Simulation summary

Compound & Symmetry & System & Theory & Remark & Formation energy [eV] \\
\hline
AlIn$_{2}$N$_{3}$ & Cm, #8 & neutral N vacancy (VN) (site 3 of 6), 24-atom cell, from the pure elements & DFT (r2SCAN) & - & 3.3 \\
Cu$_{2}$LiP$_{2}$ & I4/mmm, #139 & neutral Cu-on-Li antisite (CuLi), 25-atom cell, from the pure elements & PET-OMAD-S (machine-learned potential) & - & 1.9 \\
ordered Mo$_{0.25}$W$_{0.75}$S$_{2}$ & Imm2, #44 & neutral W vacancy (VW) (site 2 of 2), 24-atom cell, from the pure elements & optB88-vdW & doubtful: it includes the strain energy of another functional's geometry & 5.7 \\
Mg2TiGeO6 & R3 & neutral Ge interstitial, 40-atom cell, from the pure elements & DFT (PBEsol) & - & 5.1 \\
N$_{3}$NbTi$_{2}$ & P$\bar{1}$, #2 & neutral Nb vacancy (VNb), 24-atom cell, from the pure elements & DFT (r2SCAN) & doubtful: it includes the strain energy of another functional's geometry & 0.9 \\
ordered YSc$_{0.5}$Al$_{0.5}$N$_{2}$ & P2/m, #10 & neutral N vacancy (VN) (next to 1 Al, 2 Sc and 3 Y), 32-atom cell, from the pure elements & DFT (PBEsol) & - & 3.4 \\
beta-Ge$_{3}$N$_{4}$ & - & neutral N vacancy (VN) (site 1 of 2), 28-atom cell, Ge-rich & rSCAN & doubtful: it includes the strain energy of another functional's geometry & 2.9 \\
ordered Sn$_{0.5}$Ge$_{0.5}$O$_{2}$ & Cmmm, #65 & neutral Ge-on-Sn antisite (GeSn), 24-atom cell, from the pure elements & PET-OMat-S (machine-learned potential) & - & 0.2 \\
FeNNi & P4/mmm, #123 & neutral Ni vacancy (VNi), 24-atom cell, from the pure elements & DFT (PBE) & - & 0.9 \\
γ-CuI & F$\bar{4}$3m, #216 & neutral Cu vacancy (VCu), 32-atom cell, Cu-rich & PET-OMat-S (machine-learned potential) & - & -0.6 \\
MoS$_{8}$Ta$_{2}$Ti & Pmm2, #25 & neutral Mo-on-Ta antisite (MoTa) (site 2 of 2), 24-atom cell, from the pure elements & r2SCAN+D3(BJ) & - & 0.6 \\
CaIn$_{3}$Sn$_{3}$Zr & P4mm, #99 & neutral interstitial Sn (Sn$_{i}$), 32-atom cell, from the pure elements & DFT (PBE) & - & 1.7 \\
CN$_{2}$Zr$_{3}$ & P$\bar{3}$m1, #164 & neutral N-on-C antisite (NC), 24-atom cell, from the pure elements & DFT (PBEsol) & - & -2.0 \\
LiAgTa2O6 & R3 & neutral Ta vacancy (site 2 of 2), 40-atom cell, from the pure elements & PBE+rVV10L & doubtful: it includes the strain energy of another functional's geometry & 13.2 \\
HfTe$_{2}$ & P$\bar{3}$m1, #164 & neutral Te vacancy (VTe), 27-atom cell, Hf-rich & PBE+D3(BJ) & - & 1.8 \\
AgBr$_{2}$Cu & P$\bar{4}$m2, #115 & neutral Br vacancy (VBr), 32-atom cell, from the pure elements & DFT (r2SCAN) & - & 2.2 \\